Computed values

1. ordered Ga0.8Al0.2Sb (R3m): r2SCAN+rVV10 and r2SCAN (remark: signs depend on the cell's orientation) piezoelectric modulus e15 0.11 C/m2, piezoelectric modulus e22 0.16 C/m2, piezoelectric modulus e31 0.10 C/m2, piezoelectric modulus e33 -0.21 C/m2
2. K3O(NO2) (I4cm): DFT-r2SCAN (remark: signs depend on the cell's orientation) piezoelectric modulus e15 0.03 C/m2, piezoelectric modulus e31 -0.12 C/m2, piezoelectric modulus e33 0.24 C/m2
3. Sc2WO6 (P321): DFT-r2SCAN (remark: signs depend on the cell's orientation) piezoelectric modulus e11 0.29 C/m2, piezoelectric modulus e14 -0.88 C/m2
4. ZnGaAlTeSe3 (P1): r2SCAN+rVV10 and r2SCAN (remark: signs depend on the cell's orientation) piezoelectric modulus e31 0.01 C/m2, piezoelectric modulus e32 0.00 C/m2, piezoelectric modulus e33 0.00 C/m2, piezoelectric modulus e34 -0.01 C/m2, piezoelectric modulus e35 -0.02 C/m2, piezoelectric modulus e36 0.09 C/m2